- Sn3S5Se in P3m1, +1.5% uniaxial strain along [0001]: PBE+D3(BJ) hole effective mass (harmonic mean over directions) 0.529 m_e, elastic strain energy 0.240 meV per atom, uniaxial normal stress (compression negative) 0.398 GPa